Calculated properties

| Compound | Case | Functional | Remark | E<sub>a</sub>,rev (from separately adsorbed products) [eV] |
|---|---|---|---|---|
| the reaction Al(CH3)3* → Al(CH3)2* + CH3* on Al-terminated RuAl(100) precovered with 3.1 (Cp) per nm² | 1.61 nm² cell | optB88-vdW//rev-vdW-DF2 | the same calculation in rev-vdW-DF2 missed its lab check on clean surfaces' barriers; an adsorbed state may be short-lived; the barrier may be far too high, as the path may not begin at the reactant's lowest pose | 1.48 |
| the reaction SiH3CH3* → SiH2CH3* + H* on Ni/Si-terminated NiSi(111) precovered with 6.9 Cl per nm² | 1.16 nm² cell | optB88-vdW//rev-vdW-DF2 | the same calculation in rev-vdW-DF2 missed its lab check on clean surfaces' barriers; the layer rearranges into a higher form than its reference, and a lower one may exist; the saddle has no imaginary mode on a rigid slab; the surface itself rearranges | 0.74 |